Computed values

Formula  Symmetry  Case  Functional  Result
RuPt  P4/mmm, tetragonal  -  PBEsol+SOC  density of states within about 0.2 eV of the Fermi energy 1.360 states/eV per atom; avg. Fermi velocity vF 4.656 10⁵ m/s
half-Heusler LuNiSb  F-43m, cubic  at a pressure of 8 GPa  PET-OMAD-S (machine-learned potential)  arithmetic mean of the Voigt and Reuss shear moduli 64.98 GPa; modulus of elasticity (Hill average) 168.7 GPa; elastic modulus C11 260.6 GPa; elastic modulus C12 78.15 GPa; elastic modulus C44 51.64 GPa; Poisson's ratio from the Hill-averaged bulk and shear moduli 0.298
MgZn6O7  Imm2, orthorhombic  -  r²SCANh  theoretical bandgap 2.29 eV
CaLaAuGa  F-43m  -  hybrid DFT (HSE06)  elastic modulus C44 32.40 GPa; Poisson's ratio from the Hill-averaged bulk and shear moduli 0.311; polycrystalline longitudinal elastic wave velocity vl 3.479 km s⁻¹; isotropic aggregate VS 1.821 km s⁻¹; elastic-constant Debye temperature TD 204.9 K